{"formula": "BaScAu2Ga2", "sg": "P-3m1", "xc": "PET-OMAD-S (machine-learned potential)", "volume [Å³ per atom]": 22.5}